According to HSE06 hybrid DFT, a pair made of a Cl dopant on a C site and a N dopant on a C site in 4H-silicon carbide (most stable geometry for each charge state) (remark: not checked against measurements) has a ΔV_rel (q = +1, E_F = E_V) of 12.3 Å3, a ΔV_rel (q = +1, E_F = E_C) of 12.7 Å3, a slope of defect formation energy vs. (001) biaxial tensile strain, charge state +1, Fermi level at VBM of -372 meV/%, a strain derivative of the defect formation energy for uniaxial stress along [100] (tensile strain positive), charge state +1, E_F at the VBM, minimum over defect orientations of -272 meV/% and a maximum strain derivative of the defect formation energy over orientations, uniaxial tension along [100], charge state +1, Fermi level at the VBM of -73 meV/%.
At the r2SCAN meta-GGA level, a Ga atom (bonded to 4 O; 3.63 Å from the defect) at interstitial H (charge -1; as a hydroxyl; nearest metals Ga at 2.2 Å, Ga at 2.3 Å, In at 2.7 Å, Ga at 3.3 Å and Ga at 3.6 Å) in amorphous ternary oxide containing indium and gallium in a mole ratio of 1 to 5 (remark: such values missed their lab check; a learned potential made the glass; the structure isn't a minimum in HSE06; it may ionize in a larger cell; metals trap two of the electrons, and in HSE06 such forms are almost never as stable as charge +1) shows a gallium-71 quadrupolar coupling C_Q of -15.8 MHz and an EFG asymmetry parameter η of 0.46.